Relaxed structures from a DFT study of gaseous GaCl2(NiPr2); name: dichloro(diisopropylamido)gallium

They can include metastable forms and fragments. An ion may have rearranged or come apart. Learned potentials proposed many of the starting structures.

The neutral form of GaCl2(NiPr2) (6 C, 2 Cl, 1 Ga, 14 H and 1 N atoms, singlet), relaxed in ωB97X-D3(BJ):
24
pbc="F F F"
Ga 0.095 1.041 2.119
Cl -0.079 3.143 2.423
Cl 0.365 -0.105 3.892
C 0.984 1.292 -1.642
C -0.206 1.291 -0.677
C -1.529 1.02 -1.399
N 0.002 0.374 0.454
C 0.13 -1.061 0.162
C -1.002 -1.868 0.802
C 1.508 -1.593 0.563
H 1.915 1.538 -1.108
H 1.116 0.311 -2.127
H 0.835 2.037 -2.439
H -0.273 2.302 -0.244
H -1.695 1.764 -2.195
H -1.54 0.024 -1.87
H -2.373 1.074 -0.694
H 0.038 -1.171 -0.93
H -0.933 -2.934 0.529
H -1.981 -1.487 0.474
H -0.956 -1.803 1.901
H 1.655 -1.515 1.653
H 2.303 -1.018 0.065
H 1.619 -2.654 0.287

The cation of GaCl2(NiPr2) (6 C, 2 Cl, 1 Ga, 14 H and 1 N atoms, charge +1, doublet), relaxed in ωB97X-D3(BJ):
24
pbc="F F F"
Ga -1.465 1.037 1.039
Cl -2.996 1.786 -0.158
Cl -1.149 1.148 3.095
C 0.986 2.21 -0.223
C 1.189 0.698 -0.164
C 2.141 0.271 0.974
N -0.094 0.067 0.067
C -0.381 -1.272 -0.409
C -1.408 -1.91 0.522
C -0.885 -1.16 -1.864
H 1.943 2.723 -0.391
H 0.602 2.595 0.743
H 0.299 2.498 -1.033
H 1.584 0.314 -1.12
H 3.127 0.72 0.787
H 1.772 0.625 1.948
H 2.26 -0.821 1.011
H 0.566 -1.839 -0.403
H -2.363 -1.347 0.503
H -1.655 -2.927 0.187
H -1.038 -1.974 1.556
H -0.139 -0.681 -2.513
H -1.823 -0.587 -1.912
H -1.073 -2.175 -2.243

The anion of GaCl2(NiPr2) (6 C, 2 Cl, 1 Ga, 14 H and 1 N atoms, charge -1, doublet), relaxed in ωB97X-D3(BJ):
24
pbc="F F F"
Ga 0.695 1.198 2.065
Cl -0.613 3.05 2.36
Cl 0.293 -0.188 3.836
C 0.976 1.267 -1.688
C -0.172 1.277 -0.662
C -1.527 1.032 -1.346
N 0.046 0.388 0.469
C 0.149 -1.034 0.172
C -1.013 -1.825 0.792
C 1.501 -1.628 0.595
H 1.927 1.511 -1.189
H 1.088 0.278 -2.166
H 0.803 2.006 -2.491
H -0.218 2.296 -0.245
H -1.707 1.77 -2.148
H -1.578 0.028 -1.8
H -2.336 1.116 -0.604
H 0.079 -1.167 -0.925
H -0.955 -2.899 0.536
H -1.976 -1.429 0.432
H -0.994 -1.722 1.888
H 1.632 -1.546 1.686
H 2.327 -1.084 0.11
H 1.572 -2.696 0.323

The neutral form of GaCl(NiPr2) (6 C, 1 Cl, 1 Ga, 14 H and 1 N atoms, doublet), relaxed in ωB97X-D3(BJ):
23
pbc="F F F"
Ga 1.222 0.261 -2.209
Cl 2.996 -0.947 -2.576
C -0.51 2.267 -0.166
C -0.793 0.763 -0.219
C -1.963 0.449 -1.155
N 0.407 0.005 -0.589
C 0.937 -0.966 0.379
C 1.412 -0.29 1.669
C -0.056 -2.099 0.658
H -1.398 2.835 0.155
H 0.316 2.481 0.529
H -0.218 2.638 -1.164
H -1.084 0.444 0.795
H -1.722 0.76 -2.187
H -2.879 0.982 -0.851
H -2.171 -0.631 -1.168
H 1.822 -1.418 -0.097
H 2.162 0.484 1.446
H 0.577 0.187 2.21
H 1.867 -1.028 2.349
H -0.344 -2.6 -0.28
H 0.392 -2.85 1.328
H -0.972 -1.727 1.144

The cation of GaCl(NiPr2) (6 C, 1 Cl, 1 Ga, 14 H and 1 N atoms, charge +1, singlet), relaxed in ωB97X-D3(BJ):
23
pbc="F F F"
Ga 1.886 -0.871 -0.004
Cl 3.74 -1.726 -0.01
C 1.582 1.636 -0.967
C 0.175 1.222 -0.546
C -0.821 1.28 -1.699
N 0.297 -0.137 0
C -0.816 -0.926 0.547
C -1.505 -0.207 1.702
C -0.218 -2.265 0.967
H 1.957 0.974 -1.775
H 1.628 2.657 -1.37
H 2.28 1.623 -0.103
H -0.159 1.894 0.264
H -0.511 0.613 -2.519
H -0.89 2.306 -2.091
H -1.829 0.984 -1.373
H -1.544 -1.107 -0.262
H -1.934 0.753 1.378
H -0.795 -0.011 2.522
H -2.33 -0.82 2.093
H -0.965 -2.962 1.373
H 0.241 -2.789 0.102
H 0.532 -2.122 1.773

The anion of GaCl(NiPr2) (6 C, 1 Cl, 1 Ga, 14 H and 1 N atoms, charge -1, singlet), relaxed in ωB97X-D3(BJ):
23
pbc="F F F"
Ga 1.176 0.38 -2.403
Cl 3.019 -1.172 -2.288
C -0.512 2.261 -0.144
C -0.767 0.746 -0.226
C -1.973 0.455 -1.135
N 0.425 0.01 -0.639
C 0.932 -0.941 0.338
C 1.413 -0.276 1.64
C -0.053 -2.085 0.639
H -1.405 2.808 0.212
H 0.325 2.468 0.541
H -0.237 2.654 -1.136
H -1.059 0.424 0.792
H -1.755 0.775 -2.167
H -2.883 0.981 -0.792
H -2.177 -0.627 -1.158
H 1.817 -1.402 -0.126
H 2.173 0.487 1.408
H 0.588 0.217 2.183
H 1.864 -1.018 2.324
H -0.327 -2.595 -0.298
H 0.396 -2.83 1.321
H -0.981 -1.719 1.113
